Calculated properties

Migration of the calcium vacancy in intermetallic CaAuSn [F-43m, cubic] (path: the easiest) was studied in r²SCAN on a learned potential's paths, where its migration energy barrier equals 1.52 eV.